Simulation summary

Compound & Symmetry & Theory & Enthalpy of formation [eV/atom] & observed \\
\hline
CaLa2Sb2 & I4/mmm & r²SCAN & -1.24 & - \\
Sr$_{4}$Ni$_{3}$O$_{9}$ (strontium nickel oxide) & P321, no. 150 & r²SCAN & -2.13 & - \\
Ta3Se4 & R-3 & r2SCAN+rVV10 & -0.73 & - \\
U$_{2}$AlC$_{2}$ (uranium aluminum carbide) & I4/mmm, no. 139 & r2SCAN+rVV10 & -0.25 & - \\
InWO$_{4}$ (indium tungsten oxide) & Cmmm, no. 65 & HSE06 & -1.84 & - \\
intermetallic Pr$_{3}$Sn & Pm$\bar{3}$m, no. 221 & r²SCAN & -0.51 & - \\
ordered LiTa$_{0.125}$Nb$_{0.875}$O$_{3}$ & R3, no. 146 & r²SCAN & -2.78 & - \\
Cs2CaH4 & I4/mmm & r²SCAN & -0.45 & - \\
LaRhGe$_{3}$ (lanthanum rhodium germanide) & I4mm, no. 107 & PBEsol & -0.82 & - \\
Ca$_{3}$Al$_{2}$O$_{6}$ (C3A) & R$\bar{3}$m, no. 166 & r2SCAN+rVV10 & -3.24 & Ca3Al2O6 (Pa-3): formation enthalpy -861 kcal/mol, or -3.39 eV/atom (298 K) \\
Ga$_{4}$SnSb$_{2}$Se & I$\bar{4}$, no. 82 & HSE06 & -0.24 & - \\
half-Heusler LaPtBi & F-43m & rev-vdW-DF2 & -1.03 & - \\